Computed values

## InGaZnO4 in the amorphous phase, O atom (bonded to 1 Ga and 3 Zn; 3.29 Å from the defect) at interstitial H (charge -1; as H on metal; nearest metals Zn at 1.7 Å, In at 1.9 Å, Zn at 2.7 Å, In at 2.9 Å and Ga at 3.3 Å)
r²SCAN results
remark: not checked against measurements; a learned potential made the glass; usually not the lowest form at this charge; includes a lasting rearrangement of the glass; without the cell's charged background, about 0.2 eV higher per unit of positive charge; with the core hole its sign may differ
initial-state O 1s binding-energy shift (relative to its element's mean in the defect-free film): 0.73 eV
initial-state O 1s binding-energy shift (relative to the same atom without the defect): -0.26 eV